| Crystal | Space group | Theory | Remark | Result |
|---|---|---|---|---|
| Sr3Pd7Zn2 intermetallic | R-3m, No. 166 | DFT-r2SCAN | - | bulk elastic modulus 95 GPa |
| Cu3Ni3S8 | R-3m | DFT-r2SCAN | metallic, and in good metals electrons carry most of the heat | ratio of bulk modulus to shear modulus 3.05; v_l 5.72 km/s; shear sound velocity 2.73 km/s; mean sound velocity v_m 3.07 km/s; Debye temperature T_D 365 K; minimum lattice thermal conductivity 0.99 W/(m K) |
| La4Zn3Sn intermetallic | R-3m, No. 166 | DFT-r2SCAN | - | optical reflectivity R at 450 nm 57 %; optical reflectivity R at 550 nm 57 %; optical reflectivity R at 633 nm 57 %; optical reflectivity R at 650 nm 57 % |
| K3Cr11S18 (potassium chromium sulfide) | C2/m, No. 12 | DFT-r2SCAN | - | electron effective mass m_e* along the b direction 3.1 m0; m_e* (12° from [001]) 4.2 m0; electron effective mass at 12° from the normal to the bc plane 6.4 m0 |